[PBE0-D3(BJ) on r2SCAN+rVV10 geometries] amorphous La2Si2O7, reaction Si-O + H2 → Si-H + H-O of one molecule with one Si-O bond, at one 1.59 Å bond picked for a low transition state, with the attacked Si bonded to 4 O, and the leaving O to 1 Si and 2 La at angles of 94° and 114° to the bond (remark: a learned potential made the glass): computed band gap at Γ of the host cell before the molecule is added = 6.59 eV, computed reactant-state energy gap of the cell at the Gamma point (molecule alongside) = 6.63 eV
[r²SCAN] OsSi in Pm-3m, free-standing 1.91 nm thick (100) film, 13 atomic layers, both faces Si-terminated (remark: magnetic here, unlike the bulk, perhaps spuriously; functionals differ widely on its moments; another spin state competes): maximum magnetic moment per atomic site = 0.14 μ_B, minimum local magnetic moment (negative if antiparallel to the largest) = -0.14 μ_B, summed site magnetic moments Σm_i per 13-atom cell = 0.00 μ_B